{"formula": "WAlO₄", "sg": "Pmmm, No. 47", "xc": "HSE06", "near-Fermi-level density of states (DOS, window half-width ≈ 0.4 eV) [states/eV per atom]": 0.121}
{"formula": "ScNb2O6", "sg": "P21", "xc": "PBEsol", "near-Fermi-level density of states (DOS, window half-width ≈ 0.4 eV) [states/eV per atom]": 0.394}
{"formula": "Ga₂B₅N₆P", "sg": "R3m, No. 160", "case": "+2% biaxial strain in the (0001) plane", "xc": "PBEsol", "near-Fermi-level density of states (DOS, window half-width ≈ 0.4 eV) [states/eV per atom]": 0.036, "strain energy per atom [meV/atom]": 9.683, "half-trace of the in-plane stress tensor (compression negative) [GPa]": 9.758}
{"formula": "Zr3Ru3Si2Ge", "sg": "P-62c", "xc": "PBEsol", "near-Fermi-level density of states (DOS, window half-width ≈ 0.4 eV) [states/eV per atom]": 0.499, "highest phonon frequency at q = 0 for the cell used in the calculation [cm-1]": 418.4, "E − E(P6̄2m order, 50% unlike pairs) [meV/atom]": -52.05}
{"formula": "Ba₂LuWO₆", "sg": "P4/mmm, No. 123", "case": "P4/mmm order with 67% unlike pairs", "xc": "PBEsol", "near-Fermi-level density of states (DOS, window half-width ≈ 0.4 eV) [states/eV per atom]": 0.292, "total-energy difference E − E(ordered Fm3̄m) [meV/atom]": 49.12}
{"formula": "Ru2Ni6Si3Ge", "sg": "Pm", "case": "+1% biaxial strain in the (100) plane, other dimensions held", "xc": "r²SCAN", "near-Fermi-level density of states (DOS, window half-width ≈ 0.4 eV) [states/eV per atom]": 0.599, "strain energy per atom [meV/atom]": 3.663, "half-trace of the in-plane stress tensor (compression negative) [GPa]": 4.925}
{"formula": "Hf4NiPd7Al4", "sg": "P-43m", "xc": "r²SCAN", "near-Fermi-level density of states (DOS, window half-width ≈ 0.4 eV) [states/eV per atom]": 0.536}
{"formula": "Hf7Rh6", "sg": "R-3m", "xc": "MS-B86bl", "near-Fermi-level density of states (DOS, window half-width ≈ 0.4 eV) [states/eV per atom]": 0.786}
{"formula": "FeAl₅", "sg": "P6̄2m, No. 189", "case": "spins alternating (10-11) planes", "xc": "r²SCAN", "near-Fermi-level density of states (DOS, window half-width ≈ 0.4 eV) [states/eV per atom]": 0.363, "largest atomic spin magnetic moment [μ_B]": 1.968, "energy relative to the ferromagnetically initialized state [meV per Fe atom]": -54.85}
{"formula": "IrCo6Pt5", "sg": "Cmmm", "xc": "HSE06", "near-Fermi-level density of states (DOS, window half-width ≈ 0.4 eV) [states/eV per atom]": 0.483, "spin polarisation near the Fermi level [%]": -44.57, "largest atomic spin magnetic moment [μ_B]": 2.395}
{"formula": "Y₂Hf₃TiRh₆", "sg": "I4mm, No. 107", "xc": "AM05", "near-Fermi-level density of states (DOS, window half-width ≈ 0.4 eV) [states/eV per atom]": 0.776}
{"formula": "Ga2NSb", "sg": "P3m1", "xc": "PBEsol", "near-Fermi-level density of states (DOS, window half-width ≈ 0.4 eV) [states/eV per atom]": 0.296}